Computed values

Calculations on the hafnium zirconium nitride Hf<sub>2</sub>Zr<sub>3</sub>N<sub>4</sub> (P-3m1) (P = 6 GPa) with r2SCAN meta-GGA (remark: doubtful) yield a DOS near E<sub>F</sub> (about ±0.2 eV) of 0.375 states/eV per atom.